{"compound": "LiSrZnF6", "space_group": "#149", "system": "+0.75% isotropic strain within the (0001) plane", "method": "DFT-PBEsol", "lowest optical phonon frequency at Γ (imaginary shown as negative) [cm-1]": 79.69}
{"compound": "AlInGa2N2As2", "space_group": "Pm", "system": "+4.5% biaxial strain in the (001) plane, other dimensions held", "method": "DFT (r2SCAN)", "lowest optical phonon frequency at Γ (imaginary shown as negative) [cm-1]": 85.09}
{"compound": "LiCuZn2", "space_group": "#71", "method": "vdW-DF2", "DOS near E_F (about ±0.4 eV) [states/eV per atom]": 0.296}
{"compound": "ZnMoS4", "space_group": "P2/c", "method": "PBEsol+DMFT", "computed band-gap energy [eV]": 0.00}
{"compound": "Zn5S3Te2", "space_group": "C2", "system": "-3% uniaxial strain along [010]", "method": "hybrid DFT (HSE06)", "d_max from Zn to its first coordination shell [angstrom]": 2.633, "average transverse strain [%]": 1.114}
{"compound": "CdCrF6", "space_group": "#148", "system": "in the unit cell of ZnCrF6", "method": "DFT (r2SCAN)", "mean nearest-neighbour distance [angstrom]": 1.864, "average Cd-site bond length (6 nearest neighbors) [angstrom]": 2.207}
{"compound": "cubic rhenium trioxide", "system": "at 6 GPa", "method": "SOGGA", "remark": "without LO-TO splitting", "highest phonon wavenumber at q = 0 (without LO–TO splitting) [cm-1]": 772}
{"compound": "Ti4Pt4Sn3Si", "space_group": "Amm2", "method": "DFT-PBEsol", "orientationally averaged effective hole mass (harmonic average) [m_0]": 0.812, "modulus of rigidity (Hill average) [GPa]": 63.79, "modulus of elasticity (Hill average) [GPa]": 168.5, "Hill-averaged Poisson ratio": 0.321, "polycrystalline longitudinal elastic wave velocity v_l [km s⁻¹]": 4.912}